Calculated properties

clean Mo(110) surface, reaction Mo(NtBu)2(NMe2)2 → Mo(NtBu)2(NMe2)* + NMe2* (Mo(NtBu)2(NMe2)2 = bis(tert-butylimido)bis(dimethylamido)molybdenum) at a full inhibitor layer of aniline (bound by aniline → C6H6N* + ½ H2; 2.6 per nm²), less one molecule per cell,, 1.54 nm² supercell / optB88-vdW//r2SCAN+rVV10 (remark: not checked against measurements; a product has no bond to the surface, and might desorb) / E(adsorbed products) − E(separated reactants) -1.18 eV
gas-phase reaction CH3CCN(CH3)CH3 → CH3N(CH3)CCCH2 + H / ωB97M(2)//PBE0-D3(BJ) (remark: not checked against measurements) / Δ_rH(298 K) 369.9 kJ/mol
amorphous Ta2O5 with 4.7 OH per nm², reaction Hacac → acac* + H* (by O-H scission; Hacac = acetylacetone (enol)), 1.27 nm² cell / ωB97M-V//r2SCAN+rVV10 (remark: r2SCAN+rVV10 missed its lab check on barriers; one patch of a glass that a learned potential made; the slab has a lower form) / barrier height measured from the adsorbed state 0.33 eV / apparent barrier (transition state vs. separated reactants) -1.11 eV
solid Dy(iPr-guan)3, molecular crystal, space group P-1, 2 formula units per primitive cell / PBE0-D4//rev-vdW-DF2 (remark: the same calculation in rev-vdW-DF2 missed its lab check on differences between like compounds) / magnitude of the static lattice energy (vibrations neglected) 119.8 kJ/mol / heat of sublimation at 298 K 116.5 kJ/mol / D4 dispersion contribution to the static sublimation energy 154.1 kJ/mol
α-cristobalite SiO₂(101) with 4.9 single Si-OH groups per nm², reaction O-HfBr3* + H → O-HfBr2* + HBr (ligand's removal by a hydrogen atom; following O-H* + HfBr4 → O-HfBr3* + HBr; the grafted Hf is bonded to one O and one OH of the surface), 1.63 nm² surface cell / rev-vdW-DF2//r2SCAN+rVV10 (remark: not checked against measurements; a lower path may exist) / ΔE‡ (from the adsorbed state) 0.44 eV / apparent activation energy (TS relative to the separated reactants) 0.34 eV / reverse barrier height with respect to the products in their adsorbed state 0.13 eV / effective energy barrier including the desorption step (largest climb from any state to any later state) 0.65 eV
polar orthorhombic (Pca21) ZrO₂ with Ca on 6.25% of the cation sites and compensating vacancies on 3.12% of the O sites, σ = 0, Zr₃₀Ca₂O₆₂ SQS (one configuration), monodomain, direction 1 = longest axis, direction 3 = +P defined from the fluorite structure / HSE06 (remark: not checked against measurements; the polar phase is strongly distorted) / stiffness matrix element C11 309 GPa / stiffness matrix element C22 413 GPa / stiffness matrix element C33 407 GPa / stiffness matrix element C23 132 GPa / stiffness matrix element C13 100 GPa / stiffness matrix element C12 125 GPa
gaseous TaEt⁻, quartet, anion of: ethyltantalum / ωB97X-D3(BJ) / Ta partial atomic charge (Hirshfeld) -0.57 e / Hirshfeld charge on the ethyl group -0.43 e / Hirshfeld spin population ρ_spin(Ta) 2.90 / ethyl group Hirshfeld spin population 0.10
gaseous W(vinyl)F5, name: pentafluoro(vinyl)tungsten / ωB97X-D3(BJ) / maximum F-W-F angle 169 °
LuCd2 (P6/mmm), (0001) top surface, current along [11-20], single crystal with fully diffuse surfaces / PBEsol + a Boltzmann size-effect model (remark: not checked against measurements; its bulk resistivity comes from a calculation that missed its lab check; the phonons aren't converged; the lattice has imaginary phonons at 295 K in one or more functionals) / resistivity at 295 K for a film thickness of 5 nm 27.6 μΩ-cm / resistivity at 295 K for a film thickness of 10 nm 22.7 μΩ-cm / resistivity at 295 K for a film thickness of 20 nm 20.1 μΩ-cm
gaseous Me2S, name: dimethyl sulfide / binary-encounter-Bethe (BEB) theory on Hartree-Fock orbitals with an ωB97M-V threshold (remark: not checked against measurements) / total electron ionization cross section at 10 eV 0.319 Å² / total electron ionization cross section at 12 eV 0.805 Å² / total electron ionization cross section at 15 eV 1.78 Å² / total electron ionization cross section at 20 eV 3.92 Å² / total electron ionization cross section at 30 eV 6.98 Å² / total electron ionization cross section at 50 eV 9.36 Å²
HfZrO4 (P21), B on O's site, an ordered alloy, on the 2a site with 2 Zr + 1 Hf + 1 O neighbours at a mean 2.21 Å / HSE06 / minimum B–O interatomic distance in charge state +3 1.48 Å / magnitude of the B displacement from its lattice site for defect charge +3 1.30 Å / minimum B–O interatomic distance in charge state +1 1.49 Å / magnitude of the B displacement from its lattice site for defect charge +1 1.27 Å / minimum B–O interatomic distance in charge state -1 1.55 Å / magnitude of the B displacement from its lattice site for defect charge -1 1.04 Å
a-InGaZnO (In:Ga:Zn = 1:3:6), O atom (bonded to 1 Ga and 2 Zn; 2.94 Å from the defect) at an O vacancy (charge +2; the missing O was bonded to 2 Ga and 2 Zn; nearest metals Zn at 2.4 Å, Ga at 2.4 Å, Zn at 2.5 Å, Ga at 3.0 Å and Zn at 3.1 Å) / r2SCAN (remark: such values missed their lab check; a learned potential made the glass) / C_Q (e²qQ/h) of ¹⁷O 5.74 MHz / electric field gradient asymmetry parameter 0.33
cobalt disilicide (CoSi₂) (Fm3̄m), CaF2-type, hydrostatic tension / r2SCAN / mean stress σ_m in hydrostatic tension at 12% mean normal strain 28.6 GPa / mean stress σ_m in hydrostatic tension at 14% mean normal strain 29.0 GPa / mean stress σ_m in hydrostatic tension at 16% mean normal strain 28.9 GPa / mean stress σ_m in hydrostatic tension at 18% mean normal strain 28.4 GPa
cubic zinc telluride, Ta interstitial defect / DD-RSH-CAM (remark: a lower state may be missing; spin-orbit coupling matters here, and is left out; less sure for a partly filled d or f shell; this method missed its lab check) / (1+/2+) defect level above the top of the valence band 1.59 eV / (1+/2+) defect level below the bottom of the conduction band 1.22 eV / (0/1+) defect level above the top of the valence band 2.13 eV / donor ionization energy (0/1+) 0.68 eV / acceptor ionization energy (1-/0) 2.62 eV / (1-/0) defect level below the bottom of the conduction band 0.19 eV
solid Ni(C13H15)2 (C13H15 has SMILES CC(C)(C)[c-]1ccc2ccccc21), molecular crystal, space group P-1, 2 formula units per primitive cell / r2SCAN+rVV10//rev-vdW-DF2 (remark: the same calculation in rev-vdW-DF2 missed its lab check on differences between like compounds; the crystal's structure is less sure, from a coarse mesh) / magnitude of the static lattice energy (vibrations neglected) 146.2 kJ/mol / estimated sublimation enthalpy ΔH_sub at 298 K (static ΔE_sub − 2RT) 141.2 kJ/mol
yttrium rhodium silicide Y₃Rh₂Si₃ (Cmcm), r2SCAN-relaxed structure, a < b < c / r2SCAN + Boltzmann transport with a constant mean free path (remark: this method missed its lab check; the mean Hall coefficient's sign depends on the scattering that is assumed; the bands' parts of the mean Hall coefficient nearly cancel, so unequal scattering could change even its sign) / 295 K ordinary Hall coeff. (low field, B along a, − for electrons, + for holes) -6.09 ×10⁻¹⁰ m³/C / 295 K ordinary Hall coeff. (low field, B along b, − for electrons, + for holes) -2.42 ×10⁻¹⁰ m³/C / low-field ordinary Hall coefficient R_H at 295 K for B ∥ c 1.12 ×10⁻¹⁰ m³/C / directional mean of the ordinary Hall coefficient for ω_cτ ≪ 1 at 295 K (R_H < 0 for electrons) -2.46 ×10⁻¹⁰ m³/C
bare Si(100), with buckled dimers (p(2×2)), Si atom (in F3Si; bonded to 3 F, and to Si of the surface) of reacted SiF4 (split into F3Si (on Si) and F (on Si)), coverage 0.85 per nm² / PBEsol ΔSCF on r2SCAN+rVV10 geometries (remark: not checked against measurements; other products may be lower) / Si 2p3/2 BE shift from Si with 4 bonded F neighbors in SiF₄ vapor -3.93 eV
bare monoclinic HfO2(001), ordered monolayer of the carboxylic acid C9H18O2 (R-COOH → RCOO* + H*, R = octyl, H* on a surface anion), 2.53 molecules per nm², 2 per cell / rev-vdW-DF2 (remark: not checked against measurements; includes a rearrangement of the surface) / reaction energy per molecule relative to the uncoated surface and gas-phase molecules (negative = favorable) -3.22 eV / reaction energy per unit area relative to the uncoated surface and gas-phase molecules (negative = favorable) -8.1 eV/nm²
isolated neutral Kr–Tc atom pair, lowest electronic state found, classical scattering, repulsive part of the potential, Tc projectile on a stationary Kr target, lab-frame energy / scalar-relativistic r2SCAN (remark: not checked against measurements) / nuclear stopping cross-section S_n(E) at E = 217 eV 516 eV Å² / nuclear stopping cross-section S_n(E) at E = 651 eV 977 eV Å² / nuclear stopping cross-section S_n(E) at E = 2168 eV 1760 eV Å² / nuclear stopping cross-section S_n(E) at E = 6505 eV 2750 eV Å²
amorphous TiO₂ with 4.1 OH/nm², HfCl4 adsorbed on a full inhibitor layer of butylphosphonic acid (bound by BuPO3H2 + OH* → PC4H10O3* + H2O; 3.4 per nm²), 1.46 nm² supercell / ωB97M-V//r2SCAN+rVV10 (remark: not checked against measurements; one patch of a glass that a learned potential made) / molecular adsorption energy (negative if bound) -1.80 eV
RhBi₂ intermetallic (P1̄), r2SCAN-relaxed structure, a < b < c / HSE06 + Boltzmann transport with a constant mean free path (remark: not checked against measurements; without dispersion, so weakly bound layers or chains may lie too far apart) / transverse Lorentz-force magnetoresistance Δρ/ρ (mean over three axes, B × MFP = 100 T nm) 6.5 % / transverse Lorentz-force magnetoresistance Δρ/ρ (mean over three axes, B × MFP = 1000 T nm) 160 % / orbital Δρ/ρ (B ∥ I, three-axis average, Bℓ = 100 T nm) 2.9 % / orbital Δρ/ρ (B ∥ I, three-axis average, Bℓ = 1000 T nm) 42 %
Al₂O₃ in the amorphous state, one Kr atom, bottleneck geometry for a single cell: centre to nearest atom of the empty glass 1.73 Å, shortest guest–glass separation Kr···O 2.57 Å / r2SCAN on r2SCAN+rVV10 geometries (remark: not checked against measurements; a learned potential made the glass; bonds of the glass change; the gas only turns or shifts at the saddle; one of the path's saddles is unconfirmed, so the barrier may be too low; a lower path may be missing) / permeation barrier (highest point on the lowest-barrier path through the glass, relative to the free gas) 7.43 eV / activation energy for diffusion, from the most stable site to the top of the easiest path through the glass 4.68 eV
reaction Ti(N(CH3)2)2(NH)Cl2* → Ti(N(CH3)2)2(HCl)NCl* on N/Ti-terminated TiN(100) / rev-vdW-DF2 / r(N···H) of the scissile bond in the transition structure 3.69 Å / Cl···H distance in the TS geometry (bond making) 1.30 Å / absolute value of the transition-state imaginary frequency, frozen slab 190 cm-1 / Bader charge on the adsorbate in the transition state (net) -1.21 e / zero-point energy correction to the forward activation energy -0.10 eV
zincblende gallium arsenide (F4̄3m), B–vacancy complex (B_Ga–V_As), net charge +1 e / r2SCAN (remark: such values missed their lab check, which had only other elements; one k-point can split like atoms by about 0.3 eV) / initial-state Ga 2p core-level shift (CLS) in binding energy vs. pristine bulk, mean over 2 atoms 3.0 Å from the defect centre 0.56 eV / initial-state shift in Ga 2p core-electron binding energy (ΔCEBE) from its perfect-crystal value, for a single atom 3.7 Å from the defect center 0.85 eV / initial-state Ga 2p core-level binding energy shift relative to the pristine crystal, averaged over 2 atoms at 4.0 Å from the defect center (lower value of 2 inequivalent site types at that distance) 0.30 eV / Ga 2p BE(defective) − BE(pristine), initial state only, 2-atom mean for the higher-valued of 2 kinds of site at 4.0 Å from the defect centre 0.40 eV / initial-state Ga 2p core-level shift (CLS) in binding energy vs. pristine bulk, mean over 3 atoms 4.8 Å from the defect centre 0.27 eV